DFT results

crystal & symmetry & functional & DOS at the Fermi level [per eV per atom] \\
\hline
LaFe$_{2}$Al$_{3}$ & Cmcm & r2SCAN meta-GGA & 0.57 \\
Mg2Co3Ni & R-3m & r2SCAN meta-GGA & 0.71 \\
Pd$_{8}$Au$_{2}$Se & Imm2 & r2SCAN meta-GGA & 0.46 \\
Sr$_{3}$Au$_{2}$Sn$_{7}$ & P2/m & r2SCAN meta-GGA & 0.32 \\
Rh$_{2}$AuZn$_{3}$ & Cmmm & r2SCAN meta-GGA & 0.17 \\
Chevrel phase CeMo$_{6}$S$_{8}$ & - & r2SCAN meta-GGA & 0.41 \\
La2Y3Co2 & C2/m & r2SCAN meta-GGA & 0.86 \\
EuAu$_{3}$(CN)$_{6}$·3H$_{2}$O & P6$_{3}$/mcm & r2SCAN+rVV10 & 0.28 \\
Y2MnCuC & P4/mmm & r2SCAN meta-GGA & 0.40 \\
ScFe6Ge6 & P6/mmm & r2SCAN meta-GGA & 0.41 \\
MnCo$_{3}$ & Fm$\bar{3}$m & r2SCAN meta-GGA & 0.65 \\
orthorhombic perovskite PbRuO$_{3}$ & Pnma & r2SCAN meta-GGA & 0.27 \\
YGa$_{2}$Al & P4/mmm & r2SCAN meta-GGA & 0.40 \\
NiPt$_{4}$Al & Cmmm & r2SCAN meta-GGA & 0.51 \\
Ti$_{2}$RuGe$_{2}$ & P4/mbm & r2SCAN meta-GGA & 0.45 \\
Ca$_{3}$Zn$_{2}$ & Immm & r2SCAN meta-GGA & 0.75 \\
HfMnGa & P6$_{3}$/mmc & r2SCAN meta-GGA & 0.41 \\
MgZrPt & Pnma & r2SCAN meta-GGA & 0.64 \\
Zr$_{2}$Mn$_{3}$Al & P6$_{3}$/mmc & r2SCAN meta-GGA & 0.72 \\
B4 Nd1 Rh4 & No. 137 & r2SCAN meta-GGA & 0.52 \\
BaZn$_{4}$Ge$_{3}$ & P4/mmm & r2SCAN meta-GGA & 0.22 \\
Ba$_{3}$Zn$_{2}$Ga$_{4}$ & P$\bar{6}$m2 & r2SCAN meta-GGA & 0.45 \\
ZrCoSi & Pnma & r2SCAN meta-GGA & 0.45 \\
Sc2MgPd2 & P4/mbm & r2SCAN meta-GGA & 0.80 \\
Y$_{12}$Fe$_{6}$Al & Im$\bar{3}$ & r2SCAN meta-GGA & 0.84 \\
Ba$_{2}$Ag$_{3}$ZnGa$_{4}$ & P$\bar{4}$m2 & r2SCAN meta-GGA & 0.58 \\
Mg2RhGa3 & C2/c & r2SCAN meta-GGA & 0.22 \\
TaPd$_{4}$Zn$_{5}$ & P4/mmm & r2SCAN meta-GGA & 0.30 \\
Co4Ga3Sn & R-3m & r2SCAN meta-GGA & 0.28 \\
HfZrCTe & P-6m2 & r2SCAN meta-GGA & 0.19 \\
Ca$_{6}$AgZn$_{5}$ & Cmmm & r2SCAN meta-GGA & 0.63 \\
Y3CoGa3 & C2/m & r2SCAN meta-GGA & 0.59 \\